Simulation summary

r²SCAN gives La4PdC in C2/c, #15 a nearest-neighbour bond length d(La–C) of 2.56 angstrom and a nearest-neighbour bond length d(La–Pd) of 2.87 angstrom.

r²SCAN predicts that BaCa2Zn4 in Immm, #71 has an average volume per atom of 27.3 A^3/atom.

r²SCAN predicts that ScZr2Rh in Immm, #71 has a mean Bader atomic volume of scandium of 12.4 Å3, a mean Bader atomic volume of zirconium of 20.2 Å3 and a mean Bader atomic volume of rhodium of 28.6 Å3.

r²SCAN predicts that Ba2LaPdO6 in Fm-3m, #225 has an interband imaginary permittivity ε″ at 0.5 eV of 4.2, an interband imaginary permittivity ε″ at 0.75 eV of 2.0, an interband imaginary permittivity ε″ at 1 eV of 2.2, an interband imaginary permittivity ε″ at 1.25 eV of 0.94, an interband imaginary permittivity ε″ at 1.5 eV of 0.47 and an interband imaginary permittivity ε″ at 2 eV of 0.16.

r²SCAN predicts that Hf6C2ON3 in C2/m, #12 has an unscreened Drude plasma frequency ħω_p of 5.13 eV, a minimum Drude plasma frequency over polarization directions of 4.25 eV, a lowest-energy plasmon of 19.02 eV, a quasi-static Q_LSPR (−ε1/ε2) at 633 nm of 1.7, a percentage of solar radiation absorbed by an opaque slab of 28 % and a luminous transmittance of a 10 nm thick film of 48 %.

r²SCAN predicts that Sc2MoNi9 in P4/mmm, #123 (remark: metallic, and in good metals electrons carry most of the heat) has a bulk modulus divided by modulus of rigidity of 2.03, a compressional wave velocity of 6.13 km s⁻¹, a transverse sound velocity of 3.34 km s⁻¹, an average elastic wave velocity vm of 3.73 km s⁻¹, a ΘD of 483 K and a minimum lattice thermal conductivity κ_min of 1.4 W/mK.

r2SCAN+rVV10 predicts that C10H22O2 in P21/c, #14 has an average volume per atom of 7.1 A^3/atom.

r²SCAN predicts that Ca2Mn2P2N in C2/m, #12 has an elastic shear modulus of 45.5 GPa, a Young's modulus (Y) of 112 GPa, a Poisson's ratio of 0.23, a theoretical density of 3.70 g/cm³, a bulk modulus −V(∂P/∂V) of 70.1 GPa and a universal anisotropy index (5G_V/GR + KV/KR − 6) of 0.31.

r²SCAN predicts that La2Ir3ZnSb4 in P-4m2, #115 has an average Bader charge of La of 1.59 e, an average Bader charge of Ir of -1.28 e, an average Bader charge of Zn of 0.15 e and an average Bader charge of Sb of 0.12 e.

r²SCAN predicts that YScGa in Pnma, #62 has a ΔHf of -0.58 eV per atom.

r2SCAN + spin-orbit coupling predicts that AgSnO(PO4) in C2/c, #15 has a valence-band spin splitting of 0.00 meV, a valence-band spin-splitting strength αv of 0.00 eV Å, a conduction-band spin splitting of 0.00 meV and a k-linear conduction-band spin-splitting coefficient of 0.00 eV Å.

r²SCAN predicts that In6Ga2Sn in C2/m, #12 has a maximum ρλ over the transport axes of 15.1 ×10⁻¹⁶ Ω m².

r²SCAN gives Li2HgSiO4 in I-42m a ΔHf of -2.13 eV per atom.

r²SCAN gives HfNiPt in P4/nmm, #129 a real part of the dielectric constant at a wavelength of 633 nm of 1.3 and an imaginary permittivity ε″ at 633 nm of 38.

r2SCAN+U gives K2FeNpO6 in Fm-3m an average volume per atom of 13.3 A^3/atom.

r²SCAN predicts that Li4Al3Ge3O12I sodalite has an Al 3p orbital occupancy per atom of 0.7, an Al 3p-band center vs. VBM (occupied states) of -4.02 eV, a Ge 4s orbital occupancy per atom of 0.5, a Ge 4s-band center vs. VBM (occupied states) of -7.84 eV, a Ge 4p orbital occupancy per atom of 1.0 and a Ge 4p-band center vs. VBM (occupied states) of -4.80 eV.